DFT results

[r²SCAN+rVV10//rev-vdW-DF2] the reaction SiH4* → SiH3* + H* on Ni/Si-terminated NiSi(111) precovered with 2.6 PF3 per nm², 1.16 nm² cell (remark: the same calculation in rev-vdW-DF2 missed its lab check on clean surfaces' barriers; the clean surface's value is doubtful): energy of the transition state less that on the clean surface, both relative to the gas = 0.06 eV
[HSE06] 2H-molybdenum diselenide (P63/mmc), Mo-site Er (remark: a charge may not be stable; not checked against measurements; 4f levels left out): transition level above valence band (-2/-3) = 1.36 eV, transition level below conduction band (-2/-3) = 0.05 eV
[HSE06] tetragonal BTO, Ti-site Er (remark: the perfect host is probably unstable at 0 K; this charge state isn't settled): distance from the Er atom to its nearest neighbour, O (charge +1) = 2.14 Å, displacement of the Er atom from the lattice site (charge +1) = 0.07 Å, distance from the Er atom to its nearest neighbour, O (charge -1) = 2.17 Å, displacement of the Er atom from the lattice site (charge -1) = 0.09 Å
[r²SCAN+rVV10] clean anatase TiO2(101), surface Ti atom (bonded to 5 O, and to O of the adsorbate; 0.6 Å below the adsorbate-free surface's top heavy atom) beside intact adsorbed AlMe2(OiPr), coverage 0.86 per nm²: shortest bond length Ti-O = 1.83 Å, longest bond length Ti-O = 2.07 Å, bond length Ti-O (to the adsorbate) = 2.03 Å
[r²SCAN+rVV10] amorphous InGaZnO4 with 6.9 OH per nm², band of the Ga-O stretch of OH bonded to Ga (2 modes per cell) at the reacting site after the step O-GaMe2* + H2O → O-GaMe(OH)* + CH4 (earlier: GaMe3 binds at O-H and loses Me as CH4), 1.2 nm² cell (remark: such values missed their lab check in r2SCAN+rVV10; one small patch, and a learned potential made the glass; the product may have lower forms): harmonic wavenumber (intensity-weighted mean) = 628 cm-1, harmonic wavenumber with D in place of H = 606 cm-1
[RPBE//rev-vdW-DF2] adsorbed CHC layer on ZrAl3(110) (D0₂₃ structure, Al-terminated), 1.47 nm² cell (remark: not checked against measurements; the surface itself rearranges; lies above a mixture of thinner and denser layers in rev-vdW-DF2): mean formation energy per adsorbate (10.9 per nm², against CH4(g) and H2(g)) = 4.08 eV
[PBEsol] cobalt (Fm-3m), in tension along [111], other stresses relaxed: transverse strain (along [1-10], at 1% tensile strain) = -0.2 %, transverse strain (along [1-10], at 2.5% tensile strain) = -0.5 %, transverse strain (along [1-10], at 5% tensile strain) = -0.9 %, transverse strain (along [1-10], at 7.5% tensile strain) = -1.3 %, transverse strain (along [1-10], at 10% tensile strain) = -1.6 %
[HSE06] bixbyite scandia, Sc vacancy defect, on the Sc site with 6 O neighbours at a mean 2.12 Å, net spin 1 μB at charge 0 and 0 μB at charge -1 (remark: one charge is never the lowest (negative U)): mass-weighted displacement ΔQ between the charge states (0/-1) = 2.19 amu^½ Å, largest displacement of an atom between the charge states (0/-1) = 0.13 Å